With DD-PBE0 on HSE06 geometries, we obtain for Si at the Ge position complexed with an O vacancy in rutile germanium dioxide [P42/mnm] (charge +1, spin 1/2, about C2v symmetry, nucleus: O with 1 Si at 1.76 Å and 2 Ge at 1.91 to 1.98 Å, 3.37 Å from the atom with the most spin, mean of 4 alike) (remark: this charge is never the stable one) an isotropic hyperfine interaction with the oxygen-17 nucleus of -6.72 MHz, an electron–nuclear dipolar coupling constant T for ¹⁷O (A∥ = A_iso + 2T) of -1.41 MHz, a ¹⁷O quadrupole coupling constant of 6.56 MHz and an integrated spin magnetization in the atom's Voronoi volume of 0.014 electrons. With RPBE on r²SCAN+rVV10 geometries, we obtain for isolated Pb atom on defective free-standing ML 1T-PtS2 (one V_S, upper S sublayer) (remark: not checked against measurements; may not be converged; assumes that the spin changes freely) a through-layer migration barrier for an atom landing on the upper face, relative to its landing site of 2.57 eV and a through-sheet diffusion barrier from below, starting at the landing site of 2.21 eV. With r²SCAN+rVV10 on rev-vdW-DF2 geometries, we obtain for an ordered monolayer of the thiol C8H18S (R-SH → RS* + ½ H2, R = octyl) on (110) face of bare niobium (4.34 molecules per square nanometre, with 1 in the computational cell) (remark: not checked against measurements) a ΔE_rxn per molecule (vs uncoated surface + gas, negative if favourable) of -3.59 eV and a work function of the surface without the monolayer of 4.68 eV. With RPBE//rev-vdW-DF2, we obtain for AlCl3 adsorbed at 6.6 I nm⁻² precoverage on the Al-terminated γ-TiAl(110) surface (slab cell with a surface area of 1.37 nm²) (remark: may include a further rebuilding of the surface; a rough estimate, and no saddle; the path's top lies elsewhere) a molecular penetration barrier of the covering layer, gas-phase reference of 3.01 eV.